Hf2TiSe3Te3 (space group P3m1), +3% uniaxial strain along [11-20] | r²SCAN+D3(BJ) | volume: 27 Å3/atom
rhombohedral AlAsBN (space group No. 160) | PBEsol on HSE06 bands+SOC | electron mobility averaged over all directions at room temperature: 417.6 cm²/(V s) | in-plane (basal) electron mobility at room temperature: 393.4 cm²/(V s) | electron mobility along the c axis at room temperature: 466.1 cm²/(V s) | average in-plane electron mobility at room temperature (strain plane): 429.7 cm²/(V s) | electron mobility μ_e normal to the strain plane at room temperature: 393.4 cm²/(V s)
β-tin, [001] axis strained by +1%, remaining dimensions unchanged | PET-MAD-S 1.6 (machine-learned potential) | lowest Γ-point phonon frequency excluding acoustic modes (imaginary reported as negative): 39.78 cm-1
Mn2OsAl3 (space group P4/mmm) | HSE06 (remark: doubtful) | E_form: -0.3 eV atom⁻¹
orthorhombic LaMgOScZr (space group No. 47) | HSE06 | volume: 21 Å3/atom
cubic Au4Mg3Sn (space group No. 229) | LDA | N(E) within ~0.2 eV of E_F: 0.310 states/eV per atom
hexagonal AsBNb2 (space group No. 194) | PET-OMAD-S (machine-learned potential) | bulk modulus: 181 GPa
rhombohedral Cd3S4TeZn2 (space group No. 160) | HSE06 | E_form: -0.8 eV atom⁻¹
tetragonal Al4LaTi5 (space group No. 123) | r2SCAN | volume: 18 Å3/atom
Au3Zn (space group P4/mmm) | PET-OMAD-S (machine-learned potential) | elastic stiffness coefficient c44: 41.88 GPa | isotropic Poisson ratio (VRH): 0.436 | polycrystalline P-wave velocity: 3.230 km/s | speed of sound (shear waves, polycrystal): 1.084 km/s | Debye temperature Θ_D from the average sound velocity: 145.4 K
monoclinic As3Ba4BiCd2 (space group No. 8) | HSE06 | reciprocal of the direction-averaged inverse hole effective mass: 0.270 m0 | E_mix (ref. Ba2CdBi2 and Ba2CdAs2, both Cmc21): 7.661 meV/atom
trigonal Br6IrK2Li (space group No. 164) | HSE06 (remark: doubtful) | reciprocal of the direction-averaged inverse hole effective mass: 2.020 m0
Zr3Pd4Sb4 (space group I-42m) | r2SCAN | lowest Γ-point phonon frequency excluding acoustic modes (imaginary reported as negative): 93.75 cm-1
cubic NbRhSi (space group No. 216) | PBEsol | bulk modulus: 203 GPa
monoclinic La2Se4Sn (space group No. 12) | r²SCAN+D3(BJ)-ATM (remark: doubtful: it includes the strain energy of another functional's geometry) | E_form: -1.7 eV atom⁻¹
rhombohedral AlInN4Sc2 (space group No. 160), (0001)-plane biaxial strain: +2.25%, cell clamped out of plane | PBEsol | strain energy per atom: 16.95 meV/atom | average of the two in-plane principal stresses (tension taken as positive): 10.96 GPa
tetragonal AsCs2Mg2P (space group No. 99) | LDA | computed bandgap energy: 1.2 eV
tetragonal As5BGa4 (space group No. 82) | HSE06 | computed lowest direct bandgap: 1.905 eV
rhombohedral CuF6Pt (space group No. 148) | SevenNet-0 (machine-learned potential) | bulk modulus: 32 GPa
tetragonal Fe6GeZn (space group No. 123) | HSE06 (remark: doubtful: it relaxed to a cell whose proportions differ from the given one's by over 8%) | computed bandgap energy: 0.0 eV
triclinic BrCl2Y (space group No. 1) | HSE06+D3 | computed bandgap energy: 5.5 eV
Mg2NiPd (space group Fm-3m) | LDA (remark: without LO-TO splitting) | top zone-centre optical mode: 318 cm-1
LiZrRhSn (space group F-43m), -2.25% biaxial strain in the (001) plane | HSE06 | computed lowest direct bandgap: 2.275 eV
WMn2Pt (space group P4/mmm) | PBEsol+SOC | magnetization M: 0.5 Bohr magnetons per atom
tetragonal In5LaRh (space group No. 123) | LDA | E_form: -0.5 eV atom⁻¹
tetragonal AuGa2Sc3 (space group No. 123) | MS2 (remark: doubtful: it includes the strain energy of another functional's geometry) | E_form: -0.7 eV atom⁻¹
tetragonal CoLaSb2 (space group No. 129) | PET-OMat-S (machine-learned potential) (remark: without LO-TO splitting) | top zone-centre optical mode: 208 cm-1
trigonal Mg3O4Zn (space group No. 156) | r2SCAN | cell length a: 3.239 angstrom | lattice parameter c: 10.41 angstrom | volumetric mass density: 3.551 g cm⁻³ | average nearest-neighbor distance ⟨d_NN⟩: 1.970 angstrom | minimum first-shell distance around O: 1.961 angstrom | longest O–X distance (X = first-shell neighbor): 1.984 angstrom
LiScNiSn (space group F-43m) | HSE06 | computed lowest direct bandgap: 1.145 eV | reciprocal of the direction-averaged inverse hole effective mass: 0.289 m0
orthorhombic CN3Nb2Ti2 (space group No. 38) | PBEsol | bulk modulus: 285 GPa
rhombohedral Ag2Cl6GePb (space group No. 146) | HISS | average electron effective mass: 0.90 m0
orthorhombic AuBa2Sr (space group No. 38) | HSE06 | computed bandgap energy: 0.0 eV